Calculated properties

With DFT (r2SCAN), we obtain for CaLaMg4Ir2 (space group Amm2) (remark: metallic, and in good metals electrons carry most of the heat) a bulk/shear modulus ratio of 2.10, a longitudinal elastic wave velocity (vl) of 4.05 km s⁻¹, a vt of 2.19 km s⁻¹, a mean sound velocity vm of 2.44 km s⁻¹, a θD of 257 K and a minimum lattice contribution to the thermal conductivity of 0.59 W/mK. With r²SCAN+U, we obtain for Co2V2O7 (space group P2_1/c) a C46 of -0.1 GPa. Calculations on CaLa (space group Pmmn) with DFT (r2SCAN) yield an electronic density of states at the Fermi level N(EF) of 0.84 per eV per atom. Calculations on ordered Mg0.2Hg0.8Te (space group I-4m2) with r²SCAN+rVV10 yield an average Bader volume per Mg atom of 7.7 Å3, an average Bader volume per Hg atom of 29.9 Å3 and an average Bader volume per Te atom of 43.4 Å3. With DFT (r2SCAN), we obtain for ScCo2Sn2 (space group Pmmn) a mean net atomic charge of Sc from Bader analysis of 1.48 e, a mean net atomic charge of Co from Bader analysis of -0.67 e and a mean net atomic charge of Sn from Bader analysis of -0.07 e. Calculations on TiNb2Mo3 (space group Cmmm) with DFT (r2SCAN) yield a C11 of 259 GPa, a C12 of 204 GPa, a C13 of 155 GPa, a C22 of 257 GPa, a C23 of 156 GPa and a C33 of 314 GPa. With r²SCAN+rVV10, we obtain for Sc4SBr6 (space group Pbam) a principal EFG component Vzz at the S site of 0.76 ×10²¹ V/m², a ηQ(S) of 0.40, an absolute value of eQV_zz/h at the sulfur nucleus of 1.28 MHz and a highest zero-field quadrupole resonance frequency of the S nuclei of 0.657 MHz. Calculations on RaPdCl5 (space group Immm) with r²SCAN+rVV10 yield a cell volume per atom of 26.1 Å³/atom. Calculations on Na3LiHf2Se6 (space group C2/m) with r²SCAN shifted to the HSE06 gap yield an index of refraction at 589 nm for light polarized perpendicular to the ab-plane of 2.61, a refractive index along the b axis at 589 nm of 2.91 and a refractive index na at 589 nm of 2.93. With r²SCAN+rVV10, we obtain for Ho2Te3 (space group Fddd) a minimum Ho–Te interatomic distance of 3.04 Å. With r²SCAN+rVV10, we obtain for Ba4Sb2F (space group I4/mmm) a cell volume per atom of 36.4 Å³/atom. Calculations on InNpO4(OH)2 (space group P-1) with DFT (r2SCAN) yield a minimum O–H interatomic distance of 0.97 Å, a minimum Np–O interatomic distance of 1.90 Å and a minimum In–O interatomic distance of 2.09 Å. Calculations on Y6Ge2As3Te (space group C2/m) with r²SCAN+rVV10 yield an unscreened free-electron (Drude) plasma energy of 2.54 eV, a minimum unscreened ħω_p over polarizations of 2.06 eV, a lowest plasmon excitation energy of 15.94 eV, a total solar absorptance of an opaque surface of 60 %, a light transmittance τv of a 10 nm layer of 47 % and a spectral extent of optical hyperbolicity of 0.00 eV. Calculations on Re2Al (space group I4/mmm) with DFT (r2SCAN) yield a shear modulus G of 154 GPa, a Young's modulus of elasticity of 390 GPa, a Poisson ratio (ν) of 0.26, a calculated density of 15.6 g cm⁻³, a hydrostatic bulk modulus of 274 GPa and an elastic anisotropy (universal index) of 0.74. Calculations on Na2CO3·10H2O (space group Cc) with r²SCAN+rVV10 shifted to the HSE06 gap yield a n(0) of 1.44, an optical dielectric constant of 2.07, a refractive index at a wavelength of 589 nm of 1.45, a birefringence in the long-wavelength limit of 0.033, a birefringence at a wavelength of 589 nm of 0.035 and an Abbe's number of 78. Measurements on Na2CO3·10H2O (Cc) find a refractive index of 1.405 (at 589 nm). Calculations on CsCoPuSe3 (space group Cmcm) with r²SCAN+rVV10 yield a maximum spin moment within an atomic sphere of 4.61 μB and a total energy of the lowest non-AM ordering minus that of the lowest AM ordering of -35 meV per magnetic atom.